| Formula | Space group | System | Method | Magnetic moment of Sn (in the lowest state) [μB] | Relaxation volume (in the lowest state) [Å³] | Shortest Sn-Zr distance (in the lowest state) [Å] |
|---|---|---|---|---|---|---|
| Zr | P63/mmc | Sn diffusion via vacancies, Zr-site substitutional–vacancy pair, vacancy also on the Zr site | r²SCAN | 0 | -13.8 | 3.11 |